| compound | symmetry | system | method | remark | principal component of A(⁶⁷Zn) with the smallest absolute value [MHz] | zinc-67 hyperfine interaction along the principal axis of intermediate coupling strength [MHz] | principal component of A(⁶⁷Zn) with the largest absolute value [MHz] |
|---|---|---|---|---|---|---|---|
| wurtzite ZnO | - | N-for-O substitution, charge 0, spin 1/2, about Cs symmetry, nucleus: Zn with 3 O at 1.95 to 1.99 Å and 1 N at 1.98 Å, 1.98 Å from the atom with the most spin, mean of 2 alike | HSE06 | its structure isn't quite that of the measured centre; the isotropic part lacks core polarization | 6.47 | -8.54 | -10.4 |
| InGaZnO4 | P2/m, no. 10 | Au-for-Ga substitution, Ga and Zn ordered in rows, charge +1, spin 1/2, about Cs symmetry, nucleus: Zn with 4 O at 1.95 to 2.00 Å, 2.0 Å from the atom with the most spin, mean of 2 alike | HSE06 | the isotropic part lacks core polarization | -7.23 | -12.1 | -13.9 |